DFT results

compound	symmetry	functional	remark	result
La₂MgIr₄Sn₃	P4̄m2	DFT-r2SCAN	metallic, and in good metals electrons carry most of the heat	ratio of bulk modulus to shear modulus 4.55; longitudinal elastic wave velocity (v_l) 3.88 km/s; shear-wave speed c_s 1.60 km/s; average acoustic velocity 1.81 km/s; Debye temperature (Θ_D) 194 K; κ_L,min 0.51 W m-1 K-1
Zr₆OS	R3̄	DFT-r2SCAN	-	Drude plasma energy ħΩ_p 2.19 eV; rms Fermi velocity ⟨v_F²⟩^(1/2) 2.89 ×10⁵ m/s; resistivity–mean free path product (ρλ) 31.2 ×10⁻¹⁶ Ω m²; smallest intraband plasma frequency 2.10 eV; maximum plasma energy ħω_p 2.36 eV; product of resistivity and electron mean free path along the most favourable axis 24.8 ×10⁻¹⁶ Ω m²
La₃MnGa₃	C2/m	DFT-r2SCAN	metallic, and in good metals electrons carry most of the heat	ratio of bulk modulus to shear modulus 1.92; longitudinal elastic wave velocity (v_l) 3.72 km/s; shear-wave speed c_s 2.06 km/s; average acoustic velocity 2.30 km/s; Debye temperature (Θ_D) 231 K; κ_L,min 0.50 W m-1 K-1
La₃ScMg₂	P4/mmm	DFT-r2SCAN	-	width of the photon-energy range with hyperbolic dispersion 0.00 eV; average interband contribution to Im(ε) in the 800–2500 nm range 38
YMg₃Rh₄	P4/mmm	DFT-r2SCAN	-	nearest-neighbour Mg–Rh distance 2.70 Å; nearest-neighbour Y–Rh distance 2.80 Å
Y₅Zr₄Co₄	I4/m	DFT-r2SCAN	-	formation energy from the elements 0.0 eV atom⁻¹
ScZrNiZn	F4̄3m	DFT-r2SCAN	-	K_0 112 GPa
YPd₃Cu₈	P3m1	DFT-r2SCAN	-	absorption cross section per unit volume of a small sphere in water from 400 to 700 nm 17 μm²/μm³; absorption cross section per unit volume of a small sphere in water from 700 to 1350 nm 5.0 μm²/μm³